r2SCAN predicts that ordered Co2Ge0.5Si0.5 (#123) (on the lattice of Pt4GeSi) has an electronic density of states near the Fermi level (within about 0.2 eV) of 0.644 states/eV per atom, a spin polarization P close to the Fermi level of -3.99 % and a largest single-site spin moment (m_max) of 1.534 Bohr magnetons.
r2SCAN predicts that In2AlGaP3As (Cm) (-1% biaxial strain in the (010) plane) has a maximum first-shell bond length around aluminum of 2.438 Å and a strain along the (010) plane normal of 0.658 %.
r²SCAN+rVV10 gives Ca2RuNiGe2 (#115) an electronic density of states near the Fermi level (within about 0.2 eV) of 0.563 states/eV per atom.
PBEsol predicts that ordered Mg0.4Cd0.4Hg0.2Te (#44) (-1.6% biaxial strain in the (100) plane) has a strain energy per atom of 3.271 meV per atom and a mean in-plane stress σ∥ (positive = tensile) of -0.962 GPa.
r2SCAN predicts that YPd2Al (#166) has a formation energy of -0.93 eV/atom.
PBEsol predicts that ordered Hg0.5Zn0.5Se0.75Te0.25 (#8) (+1.2% biaxial strain in the (001) plane) has a computed Eg of 0.00 eV.
r²SCAN+SOC gives CuRh2Pt (#139) (on the lattice of IrRh2Pt) an electronic density of states near the Fermi level (within about 0.2 eV) of 1.086 states/eV per atom and a mean Fermi speed of 2.468 10⁵ m/s.
PBEsol predicts that Hf4Si2CN (#164) has a computed Eg of 0.00 eV.
r2SCAN predicts that Nb2InC (R-3m) has an in-plane ρ0 × λ (⊥ c) of 13.84 10⁻¹⁶ Ω m² and a c-axis resistivity–mean free path product of 13.20 10⁻¹⁶ Ω m².
HSE06+D3 gives SbSeCl (C2/m) (+3% biaxial strain in the (100) plane, other dimensions held) an average nearest-neighbor distance ⟨dNN⟩ of 2.660 Å, a shortest Se–neighbor distance in the first coordination shell of 2.592 Å and a maximum first-shell bond length around selenium of 2.794 Å.
PBEsol predicts that CsRbLi4F6 (#65) has a G_Hill of 20.34 GPa, a Hill-averaged Young's modulus of 53.49 GPa, a Poisson's ratio (Voigt–Reuss–Hill average) of 0.315, a speed of sound (longitudinal, polycrystalline) of 4.392 km s⁻¹ and a S-wave velocity of the polycrystalline material of 2.281 km s⁻¹.
LDA predicts that In3P2As (#44) (remark: doubtful: the gap is so narrow that the bands may be inverted) has a direction-averaged hole mass mh (harmonic mean) of 0.063 m_e.
PET-OMAD-S (machine-learned potential) predicts that CuAl4 (#139) has a G_Hill of 35.14 GPa, a Hill-averaged Young's modulus of 92.48 GPa, an elastic stiffness c11 of 140.5 GPa, an elastic stiffness c12 of 59.44 GPa, an elastic stiffness c13 of 58.62 GPa and an elastic stiffness c33 of 121.0 GPa.
HSE06 predicts that V2Ga3 (#12) (on the lattice of V2Al3) has a computed Eg of 0.00 eV.
PBEsol gives Hf4AgCu (P4/mmm) an in-plane ρ0 × λ (⊥ c) of 17.47 10⁻¹⁶ Ω m², a c-axis resistivity–mean free path product of 24.66 10⁻¹⁶ Ω m², a Poisson's ratio (Voigt–Reuss–Hill average) of 0.305, a speed of sound (longitudinal, polycrystalline) of 3.974 km s⁻¹, a S-wave velocity of the polycrystalline material of 2.107 km s⁻¹ and a θD from the mean sound velocity of 262.7 K.
LAK gives InAlO3 (#160) (-3.6% biaxial strain in the (11-20) plane) a volume of 10.7 Å³ per atom.